Task: estimate the DD-PBE0 on HSE06 geometries result for the lanthanum-tin pair (LaHf–SnHf) in monoclinic HfO₂ (charge 0, spin 1/2, about C1 symmetry, nucleus: La with 7 O at 2.23 to 2.48 Å, part of the defect, 4.45 Å from the atom with the most spin) (remark: the isotropic part lacks core polarization).
Answer: ¹³⁹La isotropic hyperfine coupling constant 87.4 MHz and anisotropic HF constant b of ¹³⁹La (defined by A∥ = a + 2b) 24.5 MHz

Q: What does HSE06-D3(BJ)//r2SCAN+rVV10 give for the reaction Al-O-H* + ZrCl4 → Al-O-ZrCl3* + HCl (next cycle's ligand exchange; following O-H* + AlMe3 → O-AlMe2* + CH4 and then O-AlMe2* + H2O → O-AlMe(OH)* + CH4 and then O-AlMe(OH)* + H2O → O-Al(OH)2* + CH4; the grafted Al is bonded to one O and one OH of the surface) on α-cristobalite SiO2(101) with 4.9 single silanols per nm² (1.63 nm² cell) (remark: not checked against measurements; the starting surface has a lower form)?
A: The binding energy of the reactant to the surface (negative if bound) is -1.81 eV, the reaction energy from separated reactants to separated products is -0.61 eV, the E(separated products) − E(separated reactants) at the best site found is -0.78 eV, the reaction energy ΔEr before product desorption, referenced to the separated reactants is -1.01 eV and the desorption energy of the gas-phase product is 0.39 eV.

Q: What does rev-vdW-DF2 give for SiH(CH₃)₃/Ru(0001) with 2.5 acac nm⁻² preadsorbed (1.59 nm² cell, acac: acetylacetonate) (remark: this method missed its lab check on clean surfaces)?
A: The Ead (negative = bound) is -0.45 eV.

Task: estimate the LAK on r2SCAN geometries result for an O atom (bonded to 2 Ga and 2 Zn; 3.08 Å from the defect) at interstitial H (charge +1; as a hydroxyl; nearest metals Ga at 2.3 Å, Zn at 2.4 Å, Zn at 2.5 Å, Zn at 2.7 Å and Ga at 2.9 Å) in a-In–Ga–Zn–O with cation ratio In:Ga:Zn = 1:3:2 (remark: such values missed their lab check; a learned potential made the glass; includes a lasting rearrangement of the glass).
Answer: ¹⁷O quadrupole coupling constant (C_Q) -2.85 MHz

Task: estimate the DFT (r2SCAN) result for interstitial palladium atom at a 30° Shockley partial dislocation in cubic Si in Fd3̄m (Burgers vector 1/6⟨112⟩, line along ⟨110⟩, glide plane (111), core structure: glide set, with its core atoms paired along the line, one defect per 15.4 Å of line) (remark: this method missed its lab check).
Answer: dislocation binding energy of the defect with charge 0, positive if attractive 0.78 eV

Task: estimate the RPBE result for an ordered alloy with phosphorus at a site fraction x = 1/16 on the tungsten sublattice of W in Im3̄m (neutral W15P cell of symmetry Pm-3m, in tension along [100], other stresses relaxed) (remark: not checked against measurements; earlier instabilities weren't tested).
Answer: ideal tensile strength (ITS, first local maximum in true stress) 22.0 GPa, engineering strain at the peak of the tensile stress–strain curve 13.3 % and relative change in theoretical tensile strength σth vs. the pure host -19.8 %

Task: estimate the HSE06 ΔSCF result for an O atom (bonded to 1 H at 0.97 Å and 2 In at 2.09 to 2.17 Å; bonded to the added H; 0.9 Å into the amorphous InGaZnO4 from the interface) at a Ga vacancy with added 3 H (charge 0; 3.0 Å into the amorphous InGaZnO4 from the interface) in a stack of amorphous SiO₂ on an amorphous InGaZnO₄ substrate (remark: atoms' shifts narrowly missed their lab check; one small model of the interface; includes a wider rearrangement of the stack; an unsure alignment; atoms move off their sites).
Answer: ΔBE (O 1s, same atom, with defect minus without) 1.38 eV

Task: estimate the r2SCAN molecular dynamics result for the recoil ejection of F from the surface of rearranged form of amorphous InGaZnO4 with OH, then modified (added HF: 5.2 per nm²) (kick along the outward normal to the F atom, which has 1 F-Zn bond to the surface and lies 0.69 Å below the highest atom, 1.16 nm² cell at 0 K) (remark: not checked against measurements; a learned potential made the glass).
Answer: estimated outward kinetic energy Ek retained by the fluorine atom after ejection by a recoil of 8.783 eV 2.63 eV

Task: estimate the binary-encounter-Bethe (BEB) theory on G0W0 levels//ωB97X-D3(BJ) result for gaseous Ta(OMe)4 (name: tetramethoxotantalum) (remark: not checked against measurements).
Answer: total electron impact ionisation cross-section at 8 eV 0.241 Å², total electron impact ionisation cross-section at 10 eV 0.552 Å², total electron impact ionisation cross-section at 12 eV 1.58 Å², total electron impact ionisation cross-section at 15 eV 3.84 Å², total electron impact ionisation cross-section at 20 eV 9.08 Å² and total electron impact ionisation cross-section at 30 eV 16.7 Å²

Task: estimate the r2SCAN ΔSCF result for a random atom in a-In–Ga–Zn–O with cation ratio In:Ga:Zn = 10:1:1 (defect-free) (remark: not checked against measurements; a learned potential made the glass).
Answer: average O 1s chemical shift for oxygen bonded to 3 In (14 sites, relative to the mean oxygen binding energy in the defect-free film) -0.32 eV, ΔEB(O 1s) averaged over the 7 sites with a first coordination shell of 3 In and 1 Ga, measured from the mean O value in the film without defects 0.22 eV, ΔEB(O 1s) averaged over the 6 sites with a first coordination shell of 3 In and 1 Zn, measured from the mean O value in the film without defects 0.22 eV, average O 1s chemical shift for oxygen bonded to 4 In (19 sites, relative to the mean oxygen binding energy in the defect-free film) 0.09 eV, mean Zn 2p core-level binding-energy shift over 14 sites (relative to the Zn mean in the defect-free film) -0.05 eV and XPS binding-energy shift of Zn 2p from the zinc average in the defect-free film (lowest value among 14 sites) -0.55 eV

Q: What does r2SCAN+rVV10 give for a top Al atom (originally bonded to 3 O and 3 F) carrying 1 SCH3 (the surface has 1 F fewer) on fluorinated α-phase Al₂O₃(0001) with 15.3 F per square nanometre (1.37 nm² cell)?
A: The Al Bader charge is 2.58 e, the combined Bader charge of the ligands is -0.72 e, the outward movement of the Al atom is 0.07 Å, the shortest aluminum–surface bond length is 1.77 Å and the remaining back-bond count of the Al atom to the surface is 5.

Task: estimate the RPBE result for yttrium at the Σ13 (431)[1̄11] symmetric tilt boundary of body-centered cubic Mo (one solute atom per 1.01 nm²) (remark: only its sign in r2SCAN was checked against measurements).
Answer: Rice-Wang strengthening energy per solute atom (positive = strengthening, negative = embrittling), solute left at its as-cleaved site -0.95 eV

Task: estimate the PBEsol on HSE06 geometries result for Mg on Hf's site next to W on Hf's site in HfZrO4 in Pc (polar orthorhombic phase, Hf and Zr in alternate (001) planes, charge +1, spin 1/2, about C1 symmetry, nucleus: O with 2 Zr at 2.04 to 2.12 Å and 1 Hf at 2.16 Å, 2.8 Å from the atom with the most spin).
Answer: ¹⁷O Fermi contact term -3.94 MHz, A_dip(¹⁷O) (A∥ = A_iso + 2A_dip) -5.65 MHz, e²qQ/h for ¹⁷O 1.88 MHz and net unpaired spin inside the atomic Voronoi polyhedron 0.034 electrons

Q: What does harmonic transition-state theory on RPBE//rev-vdW-DF2 give for the reaction AlH3(N(CH3)3)* → AlH2(N(CH3)3)* + H* on Al-terminated Al3Ta(110) precovered with 8.6 CH3O per nm² (1.4 nm² cell) (remark: an adsorbed state may be short-lived; it may split as it lands; the layer has a lower arrangement that the search missed; the surface itself rearranges; the layer rearranges into a higher form than its reference, and a lower one may exist; only an estimate, as no saddle converged; may be too fast, as any rise to the separated fragments isn't counted; the reactant is unbound in this method, so this means little)?
A: The log10 kf(200 °C) in s⁻¹ is -5.1, the log10 kf(300 °C) in s⁻¹ is -2.5 and the log10 kf(400 °C) in s⁻¹ is -0.7.

Task: estimate the DFT (r2SCAN) result for silicon replacing rhodium (SiRh) in cubic AlRh in Pm3̄m (remark: not checked against measurements).
Answer: heat of solution of silicon (references: bulk Si and bulk Rh) 3.84 eV

Q: What does r2SCAN+rVV10 give for the reaction As-Se + HCl → As-Cl + H-Se of one molecule with one As-Se bond in amorphous phase of As₂Se₃ (at one 2.42 Å bond picked as typical, with the attacked As bonded to 3 Se, and the leaving Se to 2 As at an angle of 100° to the bond) (remark: this method missed its lab check on reaction energies; a learned potential made the glass)?
A: The Gibbs energy of reaction ΔrG (25 °C, all partial pressures 1 bar) is 0.76 eV, the Gibbs energy of reaction ΔrG (400 °C, all partial pressures 1 bar) is 1.31 eV and the Gibbs energy of reaction ΔrG (900 °C, all partial pressures 1 bar) is 2.01 eV.

Q: What does transition-state theory on PBEsol with r2SCAN+rVV10's prefactor give for a single Os adatom at an A-type step on Os(0001) (remark: the same calculation in r2SCAN+rVV10 missed its lab check on barriers)?
A: The rate constant k(25 °C) per path for descent of the step by hopping is 7.5e-08 s⁻¹, the rate constant k(100 °C) per path for descent of the step by hopping is 0.00071 s⁻¹, the rate constant k(250 °C) per path for descent of the step by hopping is 24 s⁻¹ and the rate constant k(400 °C) per path for descent of the step by hopping is 7900 s⁻¹.

Task: estimate the DFT (r2SCAN) result for an O atom (bonded to 3 In and 2 Zn; to 2 In and 2 Zn without the defect; 3.51 Å from the defect) at an O vacancy (charge +2; the missing O was bonded to 3 In and 1 Zn; nearest metals In at 2.3 Å, Zn at 2.4 Å, In at 2.7 Å, In at 2.8 Å and In at 3.0 Å) in amorphous In-Zn oxide (In:Zn = 2:1) (remark: not checked against measurements; a learned potential made the glass; includes a lasting rearrangement of the glass; without the cell's charged background, about 0.2 eV higher per unit of positive charge; with the core hole its sign may differ).
Answer: initial-state chemical shift of the O 1s binding energy from its mean in the defect-free film -0.20 eV and O 1s BE shift (initial state only, same atom, defective minus pristine) 0.48 eV

Q: What does DD-PBE0 on HSE06 geometries give for Mg on Si's site next to Si on C's site in 4H-SiC in P63mc (4H polytype, charge +1, spin 1/2, on the hexagonal site of Si and the quasi-cubic site of C, about Cs symmetry, nucleus: Si with 3 Si at 2.30 to 2.47 Å, 2 C at 2.31 to 2.33 Å and 1 Mg at 2.46 Å, part of the defect and with the most spin) (remark: this charge is never the stable one; the isotropic part lacks core polarization)?
A: The ²⁹Si isotropic hyperfine coupling constant is 45.6 MHz and the b(²⁹Si) (A∥ = a + 2b) is -21.4 MHz.

Task: estimate the DFT (r2SCAN) result for Mg interstitial in a-Ga₂O₃ (charge +2, mean over cells) (remark: not checked against measurements; a learned potential made the glass; a lower path may be missing).
Answer: Em (10 Å, from lowest-energy site) 2.85 eV

Task: estimate the ωB97M-V//ωB97X-D3(BJ) result for the gas-phase dissociation Zr(NMe2)3(O2CH)⁻ → Zr(NMe2)3 + O2CH⁻ (remark: not checked against measurements; the ion is at best metastable).
Answer: dissociation energy D_0 2.12 eV

Q: What does ωB97M-V/C-PCM//B3LYP-D4 give for the aqueous cleavage of the Ge-Si bond of GeH2(SiH3)-SiH3 (a cluster model of SiGe) by F⁻ (6 further explicit waters, etchant at 1 mol/L, an alternative to the lowest path found, direct path with no adduct) (remark: this method missed its lab check; rough, as a constrained structure stands in for a saddle; ωB97M-V's barriers for Ge and SiGe are far above those from measured etch rates)?
A: The effective activation Gibbs energy at 25 °C (maximum rise above the lowest preceding minimum, reactants included) is 178.0 kJ/mol.

Q: What does PBEsol on HSE06 geometries give for S on N's site next to S on N's site in wurtzite AlN in P63mc (charge -1, spin 1/2, about Cs symmetry, nucleus: Al with 4 N at 1.88 to 1.91 Å, 3.27 Å from the atom with the most spin) (remark: the isotropic part lacks core polarization)?
A: The ²⁷Al Fermi contact coupling A_iso is 43.5 MHz and the axial part b of the aluminum-27 hyperfine interaction (A∥ = A_iso + 2b) is 1.16 MHz.

Task: estimate the DFT (r2SCAN) result for hexagonal ZnO in P6₃mc (wurtzite structure, in tension along [2-1-13], other stresses relaxed).
Answer: strain energy at 20.6% tensile strain 162.7 meV/atom